1. amorphous In-Ga-Zn oxide (In:Ga:Zn = 3:1:1), Zn atom (bonded to 4 O at 1.92 to 2.10 Å), defect-free, quenched sample 1: r²SCAN with semicore states (remark: such values missed their lab check; a learned potential made the glass) QCC C_Q for Zn-67 29.2 MHz
2. amorphous indium gallium zinc oxide with an atomic ratio of In:Ga:Zn = 4:1:1, Zn atom (bonded to 4 O; to 5 O without the defect; 3.49 Å from the defect) at interstitial H (charge -1; as H on metal; nearest metals In at 1.8 Å, In at 2.5 Å, In at 2.9 Å, Zn at 3.3 Å and Zn at 3.5 Å): LAK on r²SCAN geometries (remark: such values missed their lab check; a learned potential made the glass; usually not the lowest form at this charge; includes a lasting rearrangement of the glass) QCC C_Q for Zn-67 -21.8 MHz
3. glassy InGaZnO4, Zn atom (bonded to 4 O; 2.47 Å from the defect) at interstitial H (charge -1; as H on metal; nearest metals Zn at 1.6 Å, In at 2.0 Å, Zn at 2.5 Å, Zn at 2.5 Å and Ga at 3.0 Å): DFT-r2SCAN (remark: such values missed their lab check; a learned potential made the glass; usually not the lowest form at this charge) QCC C_Q for Zn-67 18.5 MHz, quadrupolar asymmetry 0.53
4. amorphous indium gallium zinc oxide with an atomic ratio of In:Ga:Zn = 2:2:1, Zn atom (bonded to 4 O at 1.91 to 2.02 Å), quenched sample no. 3, free of defects: HSE06 on r²SCAN geometries (remark: such values missed their lab check; a learned potential made the glass) QCC C_Q for Zn-67 22.2 MHz